Computed values

The Tiᵢ defect in diamond cubic silicon (#227) (charge +1, spin 3/2, about Td symmetry, nucleus: Si with 4 Si at 2.35 to 2.42 Å and 1 Ti at 2.77 Å, 2.77 Å from the atom with the most spin, mean of 6 alike) was studied in DD-PBE0 on HSE06 geometries (remark: the isotropic part lacks core polarization), where its isotropic ²⁹Si hyperfine parameter A_iso equals 0.95 MHz and its b(²⁹Si) (A∥ = a + 2b) equals -3.34 MHz. Within DD-PBE0 on HSE06 geometries, interstitial H next to interstitial O in beta-Si3N4 (P63/m) (charge 0, spin 1/2, about C1 symmetry, nucleus: Si with 4 N at 1.71 to 1.75 Å, 2.94 Å from the atom with the most spin) (remark: this charge is never the stable one; the isotropic part lacks core polarization) is found to have an isotropic ²⁹Si hyperfine parameter A_iso of 9.20 MHz and a b(²⁹Si) (A∥ = a + 2b) of -0.79 MHz. Cu on Si's site in α-quartz SiO2 (P3221) (charge -2, spin 1/2, about C2 symmetry, nucleus: Si with 4 O at 1.55 to 1.65 Å, 3.12 Å from the atom with the most spin, mean of 2 alike) was studied in HSE06 hybrid DFT (remark: the isotropic part lacks core polarization), where its isotropic ²⁹Si hyperfine parameter A_iso equals 1.82 MHz and its b(²⁹Si) (A∥ = a + 2b) equals 0.56 MHz. The Fe_Si defect in 4H-silicon carbide (4H polytype, charge -1, spin 5/2, on the hexagonal site of Si, about C3v symmetry, nucleus: Si with 4 C at 1.84 to 1.90 Å, 3.08 Å from the atom with the most spin, mean of 6 alike) was studied in PBEsol on HSE06 geometries (remark: the isotropic part lacks core polarization), where its isotropic ²⁹Si hyperfine parameter A_iso equals -5.35 MHz and its b(²⁹Si) (A∥ = a + 2b) equals -0.66 MHz.